DFT results

compound; symmetry; method; calculated density [g/cc]; formation energy with respect to competing phases [meV per atom]
Mg3HfTi2N6; C2/m, monoclinic; vdW-DF-cx; 5.82; 19